## Hf1 S1 Se7 Sn3 (P3m1), Te at the Se position (site 4 of 7), site fraction 1/21
r²SCAN+D3(BJ) results
cell length a: 3.796 Å
c: 24.88 Å
average bond length at the dopant site (3 nearest neighbors): 2.878 Å
ΔV_atom/V_atom: 1.144 %

## orthorhombic TlO4Cl(001) surface, 11.2 Å slab
HISS results
calculated Eg: 6.95 eV

## As1 K1 Rb2 (P6_3/mmc)
rMS-RPBEl results
remark: doubtful: it includes the strain energy of another functional's geometry
enthalpy of formation: -0.24 eV per atom

## Al5 Pd1 Y3(10-10) surface (P-62m), 6.0 Å slab
SOGGA results
remark: doubtful: it includes the strain energy of another functional's geometry
specific surface energy: 1.67 J/m2

## Mn1 O6 Pb1 Te1 (P312), F at the O position, 16.7% F doping
mBEEF results
remark: not the ground state
total spin moment per cell: 4 μ_B
max. atomic spin moment ms: 3.710 μ_B

## Sc4NiIn3 (P4/mmm), neutral Sc vacancy (13-fold site), 32-atom cell
r2SCAN results
remark: doubtful
total spin moment per cell: 3.426 μ_B

## V3Cr5 (Cmmm), neutral Cr vacancy (site 3 of 3), 32-atom cell
N12 results
electronic density of states near the Fermi level (within about 0.4 eV): 0.944 states/eV per atom

## Hf1 Ir1 Pd1 Sc1(110) surface (F-43m), 6.9 Å slab
HSE06 results
remark: doubtful: it includes the strain energy of another functional's geometry
specific surface energy: 1.56 J/m2